DFT results

low-density non-crystalline InGaZnO₄ (mass density 5.53 g/cm³), Ga atom (bonded to 4 O at 1.79 to 1.86 Å), pristine structure from quench run 7 by LAK on r2SCAN geometries (remark: such values missed their lab check; a learned potential made the glass; the sign means little, as η is near 1) -> ⁷¹Ga quadrupolar coupling constant C_Q 18.6 MHz